Formula; Case; Method; Remark; Result
loss of one Cl atom from adsorbed SiCl(CH₃)₃ to the Ru(0001) surface, leaving Si(CH₃)₃* and Cl*; -; harmonic transition-state theory on RPBE//rev-vdW-DF2; -; "log₁₀(k_−1/s⁻¹), reverse step, per site with θ = 1 for each reacting adsorbate, T = 300 °C 1.0; base-10 logarithm of the reactive sticking coefficient at 300 °C -14.2"
the reaction HCN* → CN* + H* on Al/Sc-terminated Al3Sc(111); -; harmonic transition-state theory on optB88-vdW//rev-vdW-DF2; "the same calculation in rev-vdW-DF2 missed its lab check on barriers; the surface itself rearranges"; log₁₀(k_−1/s⁻¹), reverse step, per site with θ = 1 for each reacting adsorbate, T = 300 °C 2.9
reaction Br2* → 2 Br* on Al-terminated γ-TiAl(110); -; harmonic transition-state theory on r²SCAN+rVV10//rev-vdW-DF2; "the same calculation in rev-vdW-DF2 missed its lab check on barriers; no saddle, as the path falls straight to the products; the slab's lower magnetic state isn't used; a reactant or product has no intact minimum"; log₁₀(k_−1/s⁻¹), reverse step, per site with θ = 1 for each reacting adsorbate, T = 300 °C 5.4
loss of one H atom from adsorbed BH₂F to the Mo(110) surface, leaving BHF* and H*; -; harmonic transition-state theory on r²SCAN+rVV10//rev-vdW-DF2; the same calculation in rev-vdW-DF2 missed its lab check on barriers; "log₁₀(k_−1/s⁻¹), reverse step, per site with θ = 1 for each reacting adsorbate, T = 300 °C 8.7; base-10 logarithm of the reactive sticking coefficient at 300 °C 0.0"
formation of CH₂N* and an adsorbed hydrogen atom from CH₂NH* on silicon-terminated C49-type TiSi₂(021) (Miller indices for a < c < b); -; harmonic transition-state theory on RPBE//rev-vdW-DF2; -; "log₁₀(k_−1/s⁻¹), reverse step, per site with θ = 1 for each reacting adsorbate, T = 300 °C 3.3; base-10 logarithm of the reactive sticking coefficient at 300 °C -3.2"
loss of one Cl atom from adsorbed AlHCl₂ to the Rh(111) surface, leaving AlHCl* and Cl*; -; harmonic transition-state theory on optB88-vdW//rev-vdW-DF2; "the same calculation in rev-vdW-DF2 missed its lab check on barriers; a bond is so stretched that an adsorbate may be little more than its pieces"; log₁₀(k_−1/s⁻¹), reverse step, per site with θ = 1 for each reacting adsorbate, T = 300 °C 9.8
reaction Al(acac)* → Al* + acac* on Al-terminated θ-CuAl2(001) precovered with 10.9 O per nm²; 1.46 nm² cell, acac: acetylacetonate; harmonic transition-state theory on r²SCAN+rVV10//rev-vdW-DF2; "the same calculation in rev-vdW-DF2 missed its lab check on clean surfaces' barriers; the surface itself rearranges; the layer has a lower arrangement that the search missed; the saddle has no imaginary mode on a rigid slab; counts from the reactant's rearranged layer; the top may be too high, as its layer is in a higher form than the reactant's; may include a further rebuilding of the surface; the barrier may be too low, as DFT didn't follow the whole path"; log₁₀(k_−1/s⁻¹), reverse step, per site with θ = 1 for each reacting adsorbate, T = 300 °C -8.1
bond scission of adsorbed Al(C₂H₅)₃ that gives Al(C₂H₅)₂* and C₂H₅* on the Al-terminated (110) surface of Al₃Ti; -; harmonic transition-state theory on RPBE//rev-vdW-DF2; "it probably has a faster way to split; no saddle, as the path falls straight to the products; a reactant or product has no intact minimum; further bonds break past the saddle"; log₁₀(k_−1/s⁻¹), reverse step, per site with θ = 1 for each reacting adsorbate, T = 300 °C 7.5
surface reaction Al(CH₃)₂Cl_ads → Al(CH₃)₂_ads + Cl_ads on CoAl(110), Al/Co termination; -; harmonic transition-state theory on rev-vdW-DF2; "this method missed its lab check on barriers; it probably has a faster way to split; no saddle was found on the path"; "log₁₀(k_−1/s⁻¹), reverse step, per site with θ = 1 for each reacting adsorbate, T = 300 °C 10.8; base-10 logarithm of the reactive sticking coefficient at 300 °C 0.0"
bond scission in SiHBr₃* yielding SiBr₃* + H* on hexagonal MoSi₂(101̄1) terminated by Si atoms; -; harmonic transition-state theory on r²SCAN+rVV10//rev-vdW-DF2; "the same calculation in rev-vdW-DF2 missed its lab check on barriers; the surface itself rearranges; DFT didn't follow the whole path"; log₁₀(k_−1/s⁻¹), reverse step, per site with θ = 1 for each reacting adsorbate, T = 300 °C 2.1
the reaction NH3* + O* → NH2* + OH* on Co(0001); -; harmonic transition-state theory on r²SCAN+rVV10//rev-vdW-DF2; the same calculation in rev-vdW-DF2 missed its lab check on barriers; log₁₀(k_−1/s⁻¹), reverse step, per site with θ = 1 for each reacting adsorbate, T = 300 °C 6.8
reaction Co(CO)* → Co* + CO* on Si-terminated CoSi2(111) precovered with 2.7 Co per nm²; supercell area of 1.12 nm²; harmonic transition-state theory on optB88-vdW//rev-vdW-DF2; "the same calculation in rev-vdW-DF2 missed its lab check on clean surfaces' barriers; the program warned about an electronic state; only an estimate, as no saddle converged"; log₁₀(k_−1/s⁻¹), reverse step, per site with θ = 1 for each reacting adsorbate, T = 300 °C 1.8
the reaction SiClI3* → SiI3* + Cl* on Co/Si-terminated CoSi(100); -; harmonic transition-state theory on optB88-vdW//rev-vdW-DF2; the same calculation in rev-vdW-DF2 missed its lab check on barriers; "log₁₀(k_−1/s⁻¹), reverse step, per site with θ = 1 for each reacting adsorbate, T = 300 °C 1.8; base-10 logarithm of the reactive sticking coefficient at 300 °C 0.0"
surface reaction CHNH₂_ads → CNH₂_ads + H_ads on Ti₅Si₃(0001), Si/Ti termination; -; harmonic transition-state theory on RPBE//rev-vdW-DF2; "its magnetic state may differ from rev-vdW-DF2's; the program warned about an electronic state"; log₁₀(k_−1/s⁻¹), reverse step, per site with θ = 1 for each reacting adsorbate, T = 300 °C -0.9
reaction Ir(CH2CHCHCH2)(Cp)* → Ir(Cp)* + CH2CHCHCH2* on Ir(111); -; harmonic transition-state theory on RPBE//rev-vdW-DF2; only an estimate, as no saddle converged; "log₁₀(k_−1/s⁻¹), reverse step, per site with θ = 1 for each reacting adsorbate, T = 300 °C -17.8; base-10 logarithm of the reactive sticking coefficient at 300 °C -17.2"
the reaction AlH2* + CuCl* → AlH2Cl* + Cu* on Cu(111); -; harmonic transition-state theory on rev-vdW-DF2; "this method missed its lab check on barriers; the saddle is only one stage's, and another may be higher; DFT didn't follow the whole path"; log₁₀(k_−1/s⁻¹), reverse step, per site with θ = 1 for each reacting adsorbate, T = 300 °C 10.0